DFT results

Crystal & Symmetry & System & Functional & Remark & Result \\
\hline
Cr2AlB2 & Cmmm & (110)-oriented surface, Cr termination above B & r²SCAN & - & outer atoms move out from slab middle (Cr) -0.02 Å \\
Zn2MnTa2O8 & C2/c & (010)-oriented surface, 2 O termination above Zn2MnO2 (out of Zn2MnTa2O2), 2 Ta (out of Zn2MnTa2O2) and 4 O, from the bulk band edges & r2SCAN+U & - & ionization potential 5.6 eV \\
Sr2(CN2)Cl2 & C2/m & O on N's site & HSE06 & further charges may be stable & transition level above valence band (+1/-1) 3.77 eV; transition level below conduction band (+1/-1) 1.69 eV \\
As2Se3 & Pnma & As vacancy, site 4c at 0.05 0.25 0.17 & r2SCAN+rVV10 with HSE06 band edges & The perfect crystal gains by a distortion that a defect or a carrier set off in another calculation, so it is probably unstable at 0 K, and these numbers are for the undistorted form & transition level above valence band (+1/-3) 0.59 eV; transition level below conduction band (+1/-3) 0.69 eV \\